Simulation summary

When PbIrRbH6 in F-43m, No. 216 (start: HSE06) is calculated with G0W0@HSE06, the lowest direct QP gap from one-shot GW starting from HSE06 is 3.77 eV and the smallest vertical gap relative to the band gap E_g, both from HSE06-based G₀W₀ is 0.00 eV.